r2SCAN on r2SCAN+rVV10 geometries run on freestanding (101)-oriented tetragonal HfO₂ (P42/nmc) thin film with a thickness of 2 cation layers, planes indexed using lattice constants 3.6, 3.6, 5.2 Å, after adsorption of 4 H₂O on each face of the 45 Å² cell (remark: not checked against measurements) finished: energy of the crystal that it was cut from relative to the bulk monoclinic (P21/c) phase = 147.5 meV per cation